At the DFT (r2SCAN) level, the tetragonal Ru2ZnAl3(101) surface (P4/mmm, tetragonal) (t_film = 5.8 Å) shows a work function of 3.94 eV. At the DFT-LDA level, a (010)-oriented film of Sc6SiSe5 (approximately 12 Å thick, {110} in cubic notation, with aluminum replacing the outermost scandium) shows a work function of 4.69 eV.